crystal, symmetry, case, functional, remark, result
LaScCu4 (10-10) surface, "P6/mmm, no. 191", 11.0-Å-thick slab, HSE, -, density of states within about 0.2 eV of the Fermi level 0.566 states/eV per atom
LaRhGa (10-10) surface, "P-62m, no. 189", 6.1-Å-thick slab, GGA-PBEsol, -, density of states within about 0.2 eV of the Fermi level 0.664 states/eV per atom
LaPtGa3, "I4mm, no. 107", -, BEEF-vdW, -, density of states within about 0.2 eV of the Fermi level 0.468 states/eV per atom
YZrZn2 (110) surface, "Fm-3m, no. 225", 7.2-Å-thick slab, BEEF-vdW, -, density of states within about 0.2 eV of the Fermi level 1.102 states/eV per atom
TaCo (110) surface, "Cmcm, no. 63", 12.7-Å-thick slab, GGA-PBEsol, -, density of states within about 0.2 eV of the Fermi level 1.076 states/eV per atom
Ca2AlSi, Amm2, -, DFT-LDA, -, density of states within about 0.2 eV of the Fermi level 0.366 states/eV per atom; mean Fermi velocity 3.880 10⁵ m/s; shear modulus (Hill average) 35.08 GPa; Young's modulus (Hill average) 84.69 GPa; Poisson's ratio (Hill average) 0.207; longitudinal speed of sound in a polycrystal 6.449 km/s
YCu2Ga2 (100) surface, "P4/nmm, no. 129", 6.1-Å-thick slab, mBEEF, -, density of states within about 0.2 eV of the Fermi level 0.642 states/eV per atom
Nb3W2Mo, "P4mm, no. 99", -, HSE, -, density of states within about 0.2 eV of the Fermi level 0.564 states/eV per atom
MgSc2Ir (110) surface, "P4/mmm, no. 123", 17.6-Å-thick slab, HSE03, doubtful, density of states within about 0.2 eV of the Fermi level 0.492 states/eV per atom
BaCuGa3, I4mm, -, r2SCAN+D3(BJ)-ATM, -, density of states within about 0.2 eV of the Fermi level 0.386 states/eV per atom
CaNiPN, -, "(100) slab, around 7 Å in thickness, indices relative to the ordered structure's axes", r²SCAN, -, density of states within about 0.2 eV of the Fermi level 0.410 states/eV per atom
Nb2CoAl3, -, "(10-10) slab, film thickness ~13 Å, plane indexed on the ordered lattice, Ru replacing the outermost Al atoms", HISS, -, density of states within about 0.2 eV of the Fermi level 0.545 states/eV per atom